Computed values

* amorphous Ta3N5, reaction Ta-N + H2S → Ta-SH + H-N of one molecule with one Ta-N bond, at one 2.09 Å bond picked as typical, with the attacked Ta bonded to 5 N, and the leaving N to 4 Ta at angles of 97°, 99° and 148° to the bond: r2SCAN on r2SCAN+rVV10 geometries (remark: barely checked against measurements; a learned potential made the glass; other bonds change too; probably about 0.2 eV too low, to judge by coupled cluster on molecules; the search is unsure in glasses with a metal; the attacked bond doesn't fully break) energy of the activated complex relative to the free gas and the bare glass 2.34 eV, activation barrier ΔE‡ referenced to the molecule's most stable precursor state at the bond 0.31 eV
* amorphous La2Si2O7, reaction La-O + CH3OH → La-OCH3 + H-O of one molecule with one La-O bond, mean over 2 typical bonds: r2SCAN+rVV10 (remark: barely checked against measurements; a learned potential made the glass; probably about 0.2 eV too low, to judge by coupled cluster on molecules; the search is unsure in glasses with a metal; the molecule may have easier ways to react) energy of the activated complex relative to the free gas and the bare glass 1.74 eV
* a-GeSe, reaction Ge-Se + NH3 → Ge-NH2 + H-Se of one molecule with one Ge-Se bond, lowest of all such bonds tested: PBE0-D3(BJ) on r2SCAN+rVV10 geometries (remark: barely checked against measurements; a learned potential made the glass; probably about 0.2 eV too low, to judge by coupled cluster on molecules) energy of the activated complex relative to the free gas and the bare glass 1.14 eV
* a-La2O3, reaction La-O + H2 → La-H + H-O of one molecule with one La-O bond, one typical site: 2.31 Å bond, attacked La with 5 O neighbors, leaving O with 4 La neighbors, angles to the bond 98°, 103° and 124°: r2SCAN on r2SCAN+rVV10 geometries (remark: barely checked against measurements; a learned potential made the glass; other bonds change too; probably about 0.2 eV too low, to judge by coupled cluster on molecules; the search is unsure in glasses with a metal; the attacked bond doesn't fully break) energy of the activated complex relative to the free gas and the bare glass 0.90 eV, activation barrier ΔE‡ referenced to the molecule's most stable precursor state at the bond 0.20 eV
* monoclinic HfO2(-111) ALD starting surface with 2.3 terminal hydroxyls and 2.3 bridging hydroxyls (OH) per nm², reaction Co(CO)3(NO) → Co(CO)2(NO)* + CO (neutral ligand's displacement), 1.31 nm² surface cell: r2SCAN+rVV10 (remark: not checked against measurements; a higher saddle may lie on the way) apparent activation energy (TS relative to the separated reactants) 0.17 eV, activation energy of the reverse reaction starting from the adsorbed products 0.21 eV
* a-CaMgSi2O6, reaction Mg-O + NH3 → Mg-NH2 + H-O of one molecule with one Mg-O bond, at one 2.01 Å bond picked for a low transition state, with the attacked Mg bonded to 4 O, and the leaving O to 1 Si, 2 Mg and 1 Ca at angles of 87°, 113° and 126° to the bond: rev-vdW-DF2 on r2SCAN+rVV10 geometries (remark: barely checked against measurements; a learned potential made the glass; other bonds change too; probably about 0.2 eV too low, to judge by coupled cluster on molecules; the search is unsure in glasses with a metal) energy of the activated complex relative to the free gas and the bare glass 1.14 eV, activation barrier ΔE‡ referenced to the molecule's most stable precursor state at the bond 1.48 eV
* a-SiOCN containing 11 at.% H (Si40O40N18C10H14 cell), reaction Si-C + CH3OH → Si-OCH3 + H-C of one molecule with one Si-C bond, for cleavage of one typical 1.86 Å bond between the Si under attack (bound to 2 O, 1 N, 1 C) and the departing C (bound to 2 H, 2 Si, at 109°, 110° and 112° to that bond): PBE0-D3(BJ) on r2SCAN+rVV10 geometries (remark: barely checked against measurements; the glass is a bond-switching model; probably about 0.2 eV too low, to judge by coupled cluster on molecules) energy of the activated complex relative to the free gas and the bare glass 2.36 eV, activation barrier ΔE‡ referenced to the molecule's most stable precursor state at the bond 3.15 eV
* Mg-substituted bare GaN(10-10) (single Mg, nearest same-type top-layer site not bonded to the reaction site), reaction NH3(g) → NH2* + H* (dissociative adsorption; NH2 goes to the Ga atom and H to the N atom) at two bonded surface atoms (bare Ga and bare N), 1.32 nm² surface cell: rev-vdW-DF2//r2SCAN+rVV10 (remark: r2SCAN+rVV10 missed its lab check on barriers) apparent activation energy (TS relative to the separated reactants) -0.55 eV, reverse barrier 1.69 eV
* hydrogenated amorphous carbon (a-C:H) with 36% H (modelled as C96H54), reaction C=C + NH3 → C(NH2)-CH of one molecule with one C=C bond, at one 1.35 Å bond picked for a low transition state and for a low product, with the attacked C bonded to 1 H and 2 C, and the double bond's other C to 1 H and 2 C at angles of 118° and 126° to the bond: r2SCAN+rVV10 (remark: barely checked against measurements; the glass is a bond-switching model; probably about 0.2 eV too low, to judge by coupled cluster on molecules) energy of the activated complex relative to the free gas and the bare glass 1.61 eV, activation barrier ΔE‡ referenced to the molecule's most stable precursor state at the bond 2.09 eV
* amorphous SiOC (9 at.% C, no H, modeled as Si42C10O64), reaction Si-O + CH3OH → Si-OCH3 + H-O of one molecule with one Si-O bond, attack on Si bonded to 4 O, cleaving one typical 1.63 Å bond to O that bridges 2 Si at 134°: r2SCAN on r2SCAN+rVV10 geometries (remark: barely checked against measurements; the glass is a bond-switching model; probably about 0.2 eV too low, to judge by coupled cluster on molecules) energy of the activated complex relative to the free gas and the bare glass 1.75 eV, activation barrier ΔE‡ referenced to the molecule's most stable precursor state at the bond 2.03 eV
* α-cristobalite SiO2(101) with 4.9 single silanols per nm², reaction O-Co(C5H5)* + NH3 → O-Co(NH2)* + CpH (co-reactant's ligand exchange; following O-H* + CoCp2 → O-Co(C5H5)* + CpH; the grafted Co is bonded to one O and one OH of the surface), 1.63 nm² cell: HSE06-D3(BJ)//r2SCAN+rVV10 (remark: r2SCAN+rVV10 missed its lab check on barriers; a spin crossing wasn't calculated; its electronic state is in doubt; the reference surface isn't in its lowest form) apparent activation energy (TS relative to the separated reactants) 0.69 eV
* a-Si4O5N2, reaction Si-O + HBr → Si-Br + H-O of one molecule with one Si-O bond, one bond chosen for a low TS, 1.62 Å long, coordination 2 O + 2 N at the attacked Si and 2 Si at the leaving O, angle at that O 132°: r2SCAN+rVV10 (remark: barely checked against measurements; a learned potential made the glass; probably about 0.2 eV too low, to judge by coupled cluster on molecules; the attacked bond doesn't fully break) energy of the activated complex relative to the free gas and the bare glass 0.52 eV, activation barrier ΔE‡ referenced to the molecule's most stable precursor state at the bond 0.92 eV
* a-TiSi2O6, reaction Ti-O + NH3 → Ti-NH2 + H-O of one molecule with one Ti-O bond, for one 1.82 Å Ti–O bond chosen for its low-energy transition state, attacked Ti coordinated by 4 O, leaving O by 2 Ti, Ti–O–Ti angle 131°: r2SCAN+rVV10 (remark: barely checked against measurements; a learned potential made the glass; other bonds change too; probably about 0.2 eV too low, to judge by coupled cluster on molecules; the search is unsure in glasses with a metal; a higher saddle may lie on the way) energy of the activated complex relative to the free gas and the bare glass 0.04 eV, activation barrier ΔE‡ referenced to the molecule's most stable precursor state at the bond 1.03 eV
* a-As2Se3, reaction As-Se + HF → As-F + H-Se of one molecule with one As-Se bond, attack on As bonded to 3 Se, cleaving one typical 2.4 Å bond to Se that bridges 2 As at 106°: rev-vdW-DF2 on r2SCAN+rVV10 geometries (remark: barely checked against measurements; a learned potential made the glass; probably about 0.2 eV too low, to judge by coupled cluster on molecules; the highest of 2 saddles; a higher saddle may lie on the way) energy of the activated complex relative to the free gas and the bare glass 0.84 eV, activation barrier ΔE‡ referenced to the molecule's most stable precursor state at the bond 1.10 eV
* organosilicate glass (SiCOH) with one methyl group to three Si (modelled as Si30C10O55H30), reaction Si-CH3 + CH3OH → Si-OCH3 + CH4 of one molecule with one Si-CH3 bond, mean over 3 typical bonds: PBE0-D3(BJ) on r2SCAN+rVV10 geometries (remark: barely checked against measurements; the glass is a bond-switching model; probably about 0.2 eV too low, to judge by coupled cluster on molecules) energy of the activated complex relative to the free gas and the bare glass 1.70 eV, activation barrier ΔE‡ referenced to the molecule's most stable precursor state at the bond 2.00 eV
* a-InGaZnO4, reaction Zn-O + NH3 → Zn-NH2 + H-O of one molecule with one Zn-O bond, for one 1.97 Å bond taken as typical, with O (coordinated to 1 Zn and 3 In, at 92°, 115° and 139° to the bond) displaced from the attacked Zn (5-fold coordinated by O): r2SCAN on r2SCAN+rVV10 geometries (remark: barely checked against measurements; a learned potential made the glass; other bonds change too; probably about 0.2 eV too low, to judge by coupled cluster on molecules; the search is unsure in glasses with a metal; the attacked bond doesn't fully break) energy of the activated complex relative to the free gas and the bare glass 2.08 eV
* amorphous HfSiO4, reaction Si-O + NH3 → Si-NH2 + H-O of one molecule with one Si-O bond, at one 1.62 Å bond picked as typical, with the attacked Si bonded to 4 O, and the leaving O to 2 Si at an angle of 133° to the bond: PBE0-D3(BJ) on r2SCAN+rVV10 geometries (remark: barely checked against measurements; a learned potential made the glass; other bonds change too; probably about 0.2 eV too low, to judge by coupled cluster on molecules; the search is unsure in glasses with a metal; a higher saddle may lie on the way; the search may have missed a lower form) energy of the activated complex relative to the free gas and the bare glass 0.81 eV
* borophosphosilicate glass with three B and two P to 14 Si (modelled as Si28B6P4O75), reaction B-O + H2S → B-SH + H-O of one molecule with one B-O bond, at one 1.36 Å bond picked as typical, with the attacked B bonded to 3 O, and the leaving O to 1 B and 1 Si at an angle of 137° to the bond: rev-vdW-DF2 on r2SCAN+rVV10 geometries (remark: barely checked against measurements; the glass is a bond-switching model; probably about 0.2 eV too low, to judge by coupled cluster on molecules; the attacked bond doesn't fully break) energy of the activated complex relative to the free gas and the bare glass 1.93 eV, activation barrier ΔE‡ referenced to the molecule's most stable precursor state at the bond 1.73 eV
* fluorinated wz-ZnO(10-10), 11.9 F nm⁻², ligand transfer F* + B(OCH3)3 → OCH3* + BF(OCH3)2, which hands OCH3 to a top Zn atom (originally bonded to 4 F and 1 O), 1.34 nm² surface cell: RPBE//r2SCAN+rVV10 (remark: r2SCAN+rVV10 missed its lab check on barriers; a higher saddle may lie on the way; a lower path may exist; the saddle covers only a later part of the step; the surface is metastable, as it has a lower form) energy of the transition state relative to the isolated reactants 1.38 eV
* a-Y2Si2O7, reaction Si-O + HF → Si-F + H-O of one molecule with one Si-O bond, attack on Si bonded to 4 O, cleaving one typical 1.67 Å bond to O that bridges 2 Si at 123°: rev-vdW-DF2 on r2SCAN+rVV10 geometries (remark: barely checked against measurements; a learned potential made the glass; other bonds change too; probably about 0.2 eV too low, to judge by coupled cluster on molecules; the search is unsure in glasses with a metal; the highest of 2 saddles; the H passes by way of another atom; a higher saddle may lie on the way) energy of the activated complex relative to the free gas and the bare glass 1.52 eV, activation barrier ΔE‡ referenced to the molecule's most stable precursor state at the bond 2.42 eV
* NH2/NH-terminated a-Si3N4 (4.3 NH2 nm⁻², 4.3 NH nm⁻²), etch step (*N)2(*NH)SiF + HF(g) + HF(g) → (*N)2SiF2 + *NH2 + HF(g) (HF breaking the Si-N back bond (to *NH), with a second HF as the proton's relay), at the silicon atom that originally has one 1.61 Å Si-F bond and 1.70, 1.78 and 1.82 Å Si-N bonds, losing the 1.70 Å bond, 1.16 nm² per cell: HSE06-D3(BJ)//r2SCAN+rVV10 (remark: r2SCAN+rVV10 missed its lab check on barriers; a higher saddle may lie on the way; its edge-sharing tetrahedra may be unusually reactive; one patch of a glass that a learned potential made; one site of one small amorphous model; the path runs on past a lower adduct; the saddle covers only a later part of the step; the surface is metastable, as it has a lower form) E(TS) − E(separated reactants) 0.78 eV
* organosilicate glass (SiCOH) with 25% of the bridging O atoms replaced by CH2 (Si32C16O48H32 supercell), reaction Si-O + CH3OH → Si-OCH3 + H-O of one molecule with one Si-O bond, for one 1.63 Å Si–O bond chosen for its low-energy transition state, attacked Si coordinated by 4 O, leaving O by 2 Si, Si–O–Si angle 134°: PBE0-D3(BJ) on r2SCAN+rVV10 geometries (remark: barely checked against measurements; the glass is a bond-switching model; probably about 0.2 eV too low, to judge by coupled cluster on molecules) energy of the activated complex relative to the free gas and the bare glass 0.85 eV, activation barrier ΔE‡ referenced to the molecule's most stable precursor state at the bond 1.34 eV
* a-GeS2, reaction Ge-S + HCl → Ge-Cl + H-S of one molecule with one Ge-S bond, for one 2.35 Å Ge–S bond chosen for its low-energy transition state, attacked Ge coordinated by 2 S, leaving S by 2 Ge, Ge–S–Ge angle 83°: r2SCAN+rVV10 (remark: barely checked against measurements; a learned potential made the glass; probably about 0.2 eV too low, to judge by coupled cluster on molecules; the attacked bond doesn't fully break) energy of the activated complex relative to the free gas and the bare glass -0.12 eV
* amorphous ZnSnO3, reaction Sn-O + NH3 → Sn-NH2 + H-O of one molecule with one Sn-O bond, at one 1.96 Å bond picked for a low transition state, with the attacked Sn bonded to 5 O, and the leaving O to 1 Sn and 2 Zn at angles of 110° and 112° to the bond: rev-vdW-DF2 on r2SCAN+rVV10 geometries (remark: barely checked against measurements; a learned potential made the glass; other bonds change too; probably about 0.2 eV too low, to judge by coupled cluster on molecules; the search is unsure in glasses with a metal; the attacked bond doesn't fully break; includes a lasting rearrangement of the glass; a higher saddle may lie on the way) energy of the activated complex relative to the free gas and the bare glass 1.24 eV
* Si30B8O72 model of borosilicate glass with four B for every 15 Si, reaction B-O + HCl → B-Cl + H-O of one molecule with one B-O bond, arithmetic mean across 3 typical bonds: r2SCAN on r2SCAN+rVV10 geometries (remark: barely checked against measurements; the glass is a bond-switching model; probably about 0.2 eV too low, to judge by coupled cluster on molecules; at some sites the attacked bond doesn't fully break) energy of the activated complex relative to the free gas and the bare glass 1.14 eV, activation barrier ΔE‡ referenced to the molecule's most stable precursor state at the bond 1.08 eV
* a-SrTiO3, reaction Ti-O + H2 → Ti-H + H-O of one molecule with one Ti-O bond, lowest of all such bonds tested: rev-vdW-DF2 on r2SCAN+rVV10 geometries (remark: barely checked against measurements; a learned potential made the glass; probably about 0.2 eV too low, to judge by coupled cluster on molecules; the search is unsure in glasses with a metal; reducing the cations instead may be far more favourable; the attacked bond doesn't fully break) energy of the activated complex relative to the free gas and the bare glass 0.85 eV
* amorphous LaAlO3, reaction Al-O + NH3 → Al-NH2 + H-O of one molecule with one Al-O bond, at one 1.76 Å bond picked as typical, with the attacked Al bonded to 4 O, and the leaving O to 2 Al and 1 La at angles of 120° and 134° to the bond: rev-vdW-DF2 on r2SCAN+rVV10 geometries (remark: barely checked against measurements; a learned potential made the glass; other bonds change too; probably about 0.2 eV too low, to judge by coupled cluster on molecules; the search is unsure in glasses with a metal; the attacked bond doesn't fully break) energy of the activated complex relative to the free gas and the bare glass 2.06 eV, activation barrier ΔE‡ referenced to the molecule's most stable precursor state at the bond 0.18 eV
* hydrogenated amorphous silicon carbide (SiC:H) with 42% H (modelled as Si40C44H60), reaction Si-CH3 + H2S → Si-SH + CH4 of one molecule with one Si-CH3 bond, at one 1.89 Å bond picked for a low product, with the attacked Si bonded to 4 C, and the leaving C to 3 H and 1 Si at angles of 104°, 109° and 122° to the bond: r2SCAN+rVV10 (remark: barely checked against measurements; the glass is a bond-switching model; probably about 0.2 eV too low, to judge by coupled cluster on molecules; the highest of 2 saddles) energy of the activated complex relative to the free gas and the bare glass 1.97 eV, activation barrier ΔE‡ referenced to the molecule's most stable precursor state at the bond 2.02 eV
* silicon (amorphous, hydrogenated, 10 at.% H, cell formula H12Si108), reaction Si-H + HBr → Si-Br + H2 of one molecule with one Si-H bond, cleaving one typical 1.5 Å bond, attacked Si center with r_Si–H = 1.50 Å and r_Si–Si = 2.33/2.35/2.48 Å, leaving H coordinated by 1 Si: r2SCAN on r2SCAN+rVV10 geometries (remark: barely checked against measurements; a learned potential made the glass; some cells of the glass have a lower form; probably about 0.2 eV too low, to judge by coupled cluster on molecules) energy of the activated complex relative to the free gas and the bare glass 1.52 eV
* silicon-rich a-SiN:H ([H] = 13 at.%, cell composition Si52N56H16), reaction Si-N + HCl → Si-Cl + H-N of one molecule with one Si-N bond, for one representative 1.71 Å Si–N bond, attacked Si coordinated by 4 N, leaving N by 3 Si, at 105° and 117° to the breaking bond: r2SCAN+rVV10 (remark: barely checked against measurements; the glass is a bond-switching model; probably about 0.2 eV too low, to judge by coupled cluster on molecules; the attacked bond doesn't fully break) energy of the activated complex relative to the free gas and the bare glass 2.25 eV, activation barrier ΔE‡ referenced to the molecule's most stable precursor state at the bond 2.33 eV
* a-SiBCN containing 8 at.% H (Si28B24N54C8H10 cell), reaction B-N + CH3OH → B-OCH3 + H-N of one molecule with one B-N bond, for one 1.44 Å bond taken as typical, between an attacked B with 2 N and 1 C nearest neighbours and a leaving N with 2 B and 1 Si at 117° and 121° to the bond: r2SCAN on r2SCAN+rVV10 geometries (remark: barely checked against measurements; the glass is a bond-switching model; this glass's gap and easiest reactions may be those of defects; probably about 0.2 eV too low, to judge by coupled cluster on molecules; the attacked bond doesn't fully break; counted from a lower form of the glass) energy of the activated complex relative to the free gas and the bare glass 1.60 eV
* otherwise hydrogen-covered InN(0001) surface, reaction SiH2(g) + NH2* → NH(SiH3)* (insertion in a surface bond) at a surface In atom, H adatoms at 0.75 per surface atom, one of them on an adjacent In, 1.30 nm² cell: HSE06-D3(BJ)//r2SCAN+rVV10 (remark: not checked against measurements; a higher saddle may lie on the way; a structure isn't fully relaxed; the surface rearranged as it relaxed) apparent activation energy (TS relative to the separated reactants) -0.42 eV